Simulation summary

| Compound | Symmetry | System | Functional | Remark | Result | measured |
|---|---|---|---|---|---|---|
| Hf5BN4 | I4/m | neutral Vac_N | r2SCAN | - | change of the net moment by a vacancy 0.00 μB | - |
| ZrSi | Cmcm | - | r2SCAN | - | mean surface energy of the equilibrium shape 1.17 J/m²; share of the equilibrium shape on its main form of face 66 %; flatness of the equilibrium shape 1.18; elongation of the equilibrium shape 1.02; sphericity of the equilibrium shape 0.83; formation energy of a 5 nm particle -0.603 eV per atom | - |
| ReW3Zr2 | P4332 | - | r2SCAN | - | net magnetic moment 0.00 μB/atom | - |
| (100) Co2FeSi3 surface | P212121 | - | r2SCAN | - | work function 4.58 eV | - |
| CoSc2SbI2 | P3m1 | neutral I vacancy | r2SCAN+rVV10 | - | change of the net moment by a vacancy 1 μB | - |
| MgSrS2 | R-3m | - | r2SCAN+rVV10, without spin-orbit coupling, over all directions | - | mean electron effective mass 0.44 m_e | - |
| Ta48CrSi15 | P1 | - | r2SCAN | - | formation energy -0.43 eV/atom | - |
| Sr3Ta2O8 | C2/c | - | HSE06 | - | computed band gap 5.62 eV | - |
| InBe2LiTe4 | I-42m | - | r2SCAN+rVV10 | - | volume 26.9 Å³/atom | - |
| Ni48Ag13Ge18 | P-3 | - | r2SCAN | - | density 9.45 g/cm³; energy above competing phases 52 meV/atom; cohesive energy 4.34 eV/atom; states at Fermi level 0.50 per eV per atom | - |
| Ti2Cr2O7 | Pc | - | r2SCAN+U | - | density 4.59 g/cm³; energy above competing phases 15 meV/atom | - |
| (10-10) HfLi8O6 surface | P63cm | - | r2SCAN | on (10−10), C next to Li, H to Li and O | barrier to splitting gaseous CH4 in r2SCAN 0.80 eV; barrier to splitting adsorbed CH4 in r2SCAN 0.94 eV; transition-state energy for splitting CH4 in r2SCAN 0.80 eV | - |
| V13S27 | P21 | - | r2SCAN+rVV10 | - | volume 18.7 Å³/atom | - |
| AlPdO4 | Cmmm | - | r2SCAN | - | bulk modulus 213 GPa | - |
| Rb31BaAcTi7O32 | P1 | - | r2SCANh | - | formation energy -2.19 eV/atom | - |
| InGaTe2 | R3m | (0001) surface | r2SCAN+rVV10 | - | surface energy 0.24 J/m2 | - |
| (104) RhTcV6 surface | I4/mmm | - | r2SCAN | - | work function 3.97 eV | - |
| CrGaO4 | Cmcm | - | r2SCAN+U | - | shear modulus 55 GPa; Young's modulus 142 GPa | - |
| (11-21) CuScGe surface | P-62m | - | r2SCAN | - | adsorption energy of whole NH3 in r2SCAN -1.33 eV | - |
| Sn8Ni23Cr | Amm2 | - | r2SCAN | - | largest atomic moment 2.98 μB; magnetisation 0.00 T; size of the spin polarisation at Fermi level 0.00 %; lead of parallel spins over the best other order -9 meV per magnetic atom | - |
| Bi2Ni3S2 | I213 | - | r2SCAN+rVV10 | - | formation energy -0.34 eV/atom | - |
| Cu2SrO4 | I41/a | - | r2SCAN+U | - | bulk modulus 122 GPa | - |
| SnZnCs2Se4 | P42/mcm | - | HSE06 | - | computed band gap 1.77 eV | - |
| Ga2CuRh3 | P-3m1 | - | r2SCAN | - | bulk modulus 214 GPa | - |
| ordered Na0.8Li0.2F | I4/m | face: (0 0 1) | r2SCAN+rVV10, with faces that a learned potential relaxed and DFT didn't | - | formation energy of a 5 nm particle, from slabs that a learned potential relaxed and DFT didn't -2.960 eV per atom | - |
| boron carbide (B13C2) | - | - | r2SCAN | - | shear modulus 165 GPa; Young's modulus 399 GPa | shear modulus = 203 GPa, Young's modulus = 480 GPa |
| (10-2) Ta3BiO9 surface | P21/m | - | r2SCAN | - | ionization energy 6.92 eV | - |
| Sr2Sc7Hf2In3C3O2 | P4mm | - | PBEsol | - | shear modulus 52 GPa; Young's modulus 128 GPa | - |
| CoAc2O4 | I4/mmm | - | r2SCAN | - | shear modulus 51 GPa; Young's modulus 135 GPa | - |
| AlMg4LiK6Sb2As4 | C222 | - | HSE06 | - | computed least direct gap 1.82 eV; computed band gap with spin-orbit coupling 1.67 eV | - |
| GaNaSe2 | I4/mcm | - | r2SCAN | - | shear modulus 14 GPa; Young's modulus 36 GPa | - |
| Mg4Th2Na2RbP4N2F | I4/mmm | - | r2SCAN+rVV10 | - | volume 20.2 Å³/atom | - |